Simulation summary

HISS run on strontium orthosilicate (Sr₂SiO₄) (space group Fddd, #70), (010) surface plane, film 12.7 angstroms in thickness (remark: doubtful: it includes the strain energy of another functional's geometry) finished: E_surf = 1.17 J m⁻²